Task: estimate the SevenNet-0+D3(BJ) (machine-learned potential) result for ilmenite-type NaNbO3 (space group R-3) (remark: without LO-TO splitting).
Answer: ω_max(Γ) 772 cm-1